Calculated properties

| crystal | system | theory | remark | log10 of the rate constant of the reaction from the adsorbed state in s⁻¹ (250 °C) |
|---|---|---|---|---|
| non-crystalline SiO2 with 4.1 surface OH groups per square nanometer | reaction [C2F3O2]* + HfCl4 → Cl* + [C2F3O2]HfCl3 at a full inhibitor layer of CF3COOH (bound by CF3COOH + OH* → C2O2F3* + H2O; 3.4 per nm²), less one molecule per cell,, 1.45 nm² cell, gas at 10 Pa | transition-state theory on optB88-vdW//r²SCAN+rVV10 | not checked against measurements; one patch of a glass that a learned potential made; the slab has a lower form; with estimated vibrations | 1.3 |
| (0001) surface of β-Si3N4 with 6.0 OH and 6.0 NH groups per square nanometre | reaction N-H* + hexyne → N-(hexyne·H)* (hexyne = 3-hexyne), 1.50 nm² cell, gas at 10 Pa | transition-state theory on ωB97M-V//r²SCAN+rVV10 | r2SCAN+rVV10 missed its lab check on sticking probabilities; a higher saddle may lie on the way; an unconfirmed saddle; the slab has a lower form; with estimated vibrations | -25.2 |